First-principles data

Q: What does rev-vdW-DF2//r2SCAN+rVV10 give for clean monoclinic HfO2(-111) substrate after Br2 adsorption (coverage 0.76 per nm², intact) (remark: not checked against measurements; at best metastable, as a reacted form is lower in r2SCAN+rVV10)?
A: The adsorption energy (negative if bound) is -0.77 eV.